Calculated properties

Ba$_2$ZnSeO$_6$ (Fm$\bar{3}$m), +1.2% (001) biaxial strain / vdW-DF3-opt1 / lowest optical phonon at the zone centre (negative if imaginary) 104.3 cm⁻¹
SrOBr (C2/m), at 6 GPa / DFT (LDA) / lowest optical phonon at the zone centre (negative if imaginary) 92.81 cm⁻¹
TaSe$_2$H (R3m) / DFT (LDA) / lowest optical phonon at the zone centre (negative if imaginary) 158.2 cm⁻¹ / mean electronic relative permittivity 11.06 / long-wavelength refractive index (mean over directions) 3.326
Co$_2$CuAl$_5$ intermetallic (Pm) / MACE-MPA-0 (machine-learned potential) / lowest optical phonon at the zone centre (negative if imaginary) 95.35 cm⁻¹
Ir$_2$SnPb$_3$ intermetallic (Pn$\bar{3}$m), +4.5% shear, axes [001] and [110] / PET-OMAD-S+D3(BJ) (machine-learned potential) / lowest optical phonon at the zone centre (negative if imaginary) 43.54 cm⁻¹
Al3Ga (Pm-3m) / DFT (LDA) / lowest optical phonon at the zone centre (negative if imaginary) 118.9 cm⁻¹
germanium disulfide (I$\bar{4}$2d), -1.2% (110) biaxial strain / HISS / lowest optical phonon at the zone centre (negative if imaginary) 102.8 cm⁻¹
dinickel boride (I4/mcm), +2% (001) biaxial strain, out-of-plane dimension fixed / HSE03 / lowest optical phonon at the zone centre (negative if imaginary) 115.1 cm⁻¹
rock-salt ZrC (Fm-3m), +1% uniaxial strain along [111] / DFT-HSE06 / lowest optical phonon at the zone centre (negative if imaginary) 396.8 cm⁻¹
Mg$_2$CdO$_3$ (magnesium cadmium oxide) (P$\bar{3}$m1), at 2 GPa / DFT-PBEsol / lowest optical phonon at the zone centre (negative if imaginary) 128.5 cm⁻¹ / mean lattice thermal conductivity at 300 K 10.16 W/(m K) / lattice thermal conductivity across the c axis at 300 K 11.28 W/(m K) / mean lattice thermal conductivity at 300 K with a single isotope of each element 10.48 W/(m K)
La$_2$Pt$_2$O$_3$N (Fmmm) / MACE-MPA-0 (machine-learned potential) (remark: doubtful: it relaxed to a cell whose proportions differ from the given one's by over 8%) / lowest optical phonon at the zone centre (negative if imaginary) -273.2 cm⁻¹
Ba3S2Se (P-3m1) / DFT-PBEsol / lowest optical phonon at the zone centre (negative if imaginary) 63.13 cm⁻¹ / mean electronic relative permittivity 5.172 / mean lattice thermal conductivity at 300 K 4.074 W/(m K) / lattice thermal conductivity across the c axis at 300 K 3.943 W/(m K) / lattice thermal conductivity along the c axis at 300 K 4.337 W/(m K) / mean lattice thermal conductivity at 300 K with a single isotope of each element 4.106 W/(m K)